We ran DFT (r2SCAN) on As1 Ge2 Rh3 Sc3 (space group No. 189) and found that its nearest-neighbour bond length d(Rh–As) is 2.53 Å, its nearest-neighbour bond length d(Rh–Ge) is 2.55 Å and its nearest-neighbour bond length d(Sc–As) is 2.78 Å.
We ran DFT (r2SCAN) on Ta1 Ti2 Zn1 (space group No. 123) and found that its nearest-neighbour bond length d(Ti–Zn) is 2.78 Å and its nearest-neighbour bond length d(Ti–Ta) is 2.81 Å.
We ran r²SCAN+rVV10 on Bi4 Mg1 Rh2 (space group No. 166) and found that its nearest-neighbour bond length d(Mg–Rh) is 2.72 Å and its nearest-neighbour bond length d(Rh–Bi) is 2.80 Å.
We ran r²SCAN+rVV10 on Rb2LiLaCl6 (space group Fm-3m) and found that its nearest-neighbour bond length d(Li–Cl) is 2.51 Å, its nearest-neighbour bond length d(La–Cl) is 2.75 Å and its nearest-neighbour bond length d(Rb–Cl) is 3.72 Å.
When Ca2 Mg1 O6 Rh1 (space group No. 14) is calculated with DFT (r2SCAN), the nearest-neighbour bond length d(Rh–O) is 1.92 Å, the nearest-neighbour bond length d(Mg–O) is 2.03 Å and the nearest-neighbour bond length d(Ca–O) is 2.32 Å.
We ran r²SCAN+rVV10 on Ag2 I8 Te1 (space group No. 12) and found that its nearest-neighbour bond length d(Ag–I) is 2.76 Å, its first-neighbor distance r(I–I) is 2.76 Å and its nearest-neighbour bond length d(Te–I) is 2.94 Å.
We ran DFT (r2SCAN) on C1 La2 S1 (space group No. 166) and found that its nearest-neighbour bond length d(La–C) is 2.74 Å and its nearest-neighbour bond length d(La–S) is 3.02 Å.
We ran DFT (r2SCAN) on FeTeS (space group Pmn21) and found that its nearest-neighbour bond length d(Fe–S) is 2.32 Å and its nearest-neighbour bond length d(Fe–Te) is 2.48 Å.
When Ga1 Ti6 Zn1 (space group No. 200) is calculated with DFT (r2SCAN), the first-neighbor distance r(Ti–Ti) is 2.51 Å, the nearest-neighbour bond length d(Ti–Ga) is 2.82 Å and the nearest-neighbour bond length d(Ti–Zn) is 2.82 Å.
When Tl2PaSb2Se6 (space group C2/m) is calculated with r²SCAN+rVV10, the nearest-neighbour bond length d(Pa–Se) is 2.87 Å, the nearest-neighbour bond length d(Sb–Se) is 2.87 Å and the nearest-neighbour bond length d(Tl–Se) is 3.24 Å.
We ran DFT (r2SCAN) on Au1 Mn1 Pd1 Zn1 (space group No. 119) and found that its nearest-neighbour bond length d(Mn–Au) is 2.75 Å, its nearest-neighbour bond length d(Mn–Pd) is 2.75 Å and its nearest-neighbour bond length d(Pd–Zn) is 2.75 Å.
When Y2Cu2Ag (space group Cmmm) is calculated with DFT (r2SCAN), the first-neighbor distance r(Cu–Cu) is 2.43 Å, the nearest-neighbour bond length d(Cu–Ag) is 2.83 Å and the nearest-neighbour bond length d(Y–Cu) is 2.89 Å.
When YHfPd2 (space group P4/mmm) is calculated with DFT (r2SCAN), the nearest-neighbour bond length d(Hf–Pd) is 2.80 Å and the nearest-neighbour bond length d(Y–Pd) is 3.14 Å.
We ran DFT (r2SCAN) on Ca1 O8 Rh4 (space group No. 166) and found that its nearest-neighbour bond length d(Rh–O) is 1.98 Å and its nearest-neighbour bond length d(Ca–O) is 2.40 Å.
When Ca1 Mg1 Se2 (space group No. 63) is calculated with r²SCAN+rVV10, the nearest-neighbour bond length d(Mg–Se) is 2.53 Å and the nearest-neighbour bond length d(Ca–Se) is 2.82 Å.
We ran DFT (r2SCAN) on Ir3 Sc2 Si1 (space group No. 194) and found that its nearest-neighbour bond length d(Ir–Si) is 2.47 Å and its nearest-neighbour bond length d(Sc–Ir) is 2.81 Å.
When Al1 Fe1 Li1 Mo1 (space group No. 216) is calculated with DFT (r2SCAN), the nearest-neighbour bond length d(Li–Al) is 2.52 Å, the nearest-neighbour bond length d(Li–Mo) is 2.52 Å and the nearest-neighbour bond length d(Mo–Fe) is 2.52 Å.
When Ge1 Ni1 Pt1 (space group No. 129) is calculated with DFT (r2SCAN), the nearest-neighbour bond length d(Ni–Ge) is 2.37 Å and the nearest-neighbour bond length d(Pt–Ge) is 2.44 Å.
We ran r²SCAN+rVV10 on As2 Cs1 Li4 Rb1 (space group No. 25) and found that its nearest-neighbour bond length d(Li–As) is 2.59 Å, its nearest-neighbour bond length d(Rb–Li) is 3.46 Å and its nearest-neighbour bond length d(Cs–Li) is 3.47 Å.
We ran DFT (r2SCAN) on Pd1 Y3 (space group No. 63) and found that its nearest-neighbour bond length d(Y–Pd) is 2.88 Å.
When Ga2 I8 Rb1 (space group No. 12) is calculated with r²SCAN+rVV10, the nearest-neighbour bond length d(Ga–I) is 2.53 Å and the nearest-neighbour bond length d(Rb–I) is 3.71 Å.
We ran r²SCAN+U+rVV10 on Na3In3VCl8 (space group R-3m) and found that its nearest-neighbour bond length d(V–Cl) is 2.53 Å, its nearest-neighbour bond length d(Na–Cl) is 2.75 Å and its nearest-neighbour bond length d(In–Cl) is 3.15 Å.
We ran DFT (r2SCAN) on B2 Co1 Fe1 (space group No. 31) and found that its first-neighbor distance r(B–B) is 1.80 Å, its nearest-neighbour bond length d(Co–B) is 2.08 Å and its nearest-neighbour bond length d(Fe–B) is 2.14 Å.
We ran DFT (r2SCAN) on In3 Pt4 Sr2 Zn1 (space group No. 115) and found that its nearest-neighbour bond length d(Pt–In) is 2.63 Å, its nearest-neighbour bond length d(Pt–Zn) is 2.64 Å and its nearest-neighbour bond length d(Sr–Pt) is 3.44 Å.
When As3 Ca2 Pd3 (space group No. 71) is calculated with DFT (r2SCAN), the nearest-neighbour bond length d(Pd–As) is 2.42 Å, the first-neighbor distance r(As–As) is 2.47 Å, the nearest-neighbour bond length d(Ca–As) is 3.15 Å and the nearest-neighbour bond length d(Ca–Pd) is 3.15 Å.
When Au1 Cl6 Cs2 H1 (space group No. 139) is calculated with r²SCAN+rVV10, the nearest-neighbour bond length d(H–Cl) is 1.57 Å, the nearest-neighbour bond length d(Au–Cl) is 2.30 Å and the nearest-neighbour bond length d(Cs–Cl) is 3.62 Å.
We ran DFT (r2SCAN) on CeNpO2Te (space group I4mm) and found that its nearest-neighbour bond length d(Np–O) is 2.35 Å, its nearest-neighbour bond length d(Ce–O) is 2.36 Å and its nearest-neighbour bond length d(Np–Te) is 3.51 Å.
When Mg2 Rh1 Sc1 (space group No. 99) is calculated with DFT (r2SCAN), the nearest-neighbour bond length d(Sc–Rh) is 2.70 Å, the nearest-neighbour bond length d(Mg–Rh) is 2.75 Å and the first-neighbor distance r(Mg–Mg) is 3.13 Å.
We ran DFT (r2SCAN) on Ga3 Mg4 Pd2 (space group No. 12) and found that its nearest-neighbour bond length d(Pd–Ga) is 2.61 Å and its nearest-neighbour bond length d(Mg–Pd) is 2.68 Å.
When Fe1 Mn1 Nb4 O12 (space group No. 4) is calculated with r²SCAN+U, the nearest-neighbour bond length d(Nb–O) is 1.80 Å, the nearest-neighbour bond length d(Fe–O) is 2.09 Å and the nearest-neighbour bond length d(Mn–O) is 2.13 Å.
When V1 Zn8 Zr3 (space group No. 160) is calculated with DFT (r2SCAN), the first-neighbor distance r(Zn–Zn) is 2.55 Å, the nearest-neighbour bond length d(Zr–Zn) is 2.95 Å and the nearest-neighbour bond length d(V–Zn) is 2.98 Å.
When Ba3 Ni1 O9 Sb2 (space group No. 186) is calculated with r²SCAN+U, the nearest-neighbour bond length d(Sb–O) is 1.94 Å, the nearest-neighbour bond length d(Ni–O) is 2.04 Å and the nearest-neighbour bond length d(Ba–O) is 2.77 Å.